- magnesium chromate(VI) (MgCrO4) (I41/amd), (110) surface plane, 9.4 Å thick: DFT-PBEsol (remark: doubtful) ionization potential 7.65 eV
- In3GaP2As2 (R3m), Se substituting for As (next to 3 Ga and 1 In), 1 in 8: DFT (LDA) (remark: doubtful: it includes the strain energy of another functional's geometry) substitution energy 0.11 eV
- RuFe2Pt (P4/mmm): DFT-PBEsol a 3.823 Å, c 3.490 Å
- Cu2SO4 (Fddd), neutral O vacancy, 28-atom cell, from the pure elements: MACE-MPA-0+D3(BJ) (machine-learned potential) defect formation enthalpy ΔHf 2.88 eV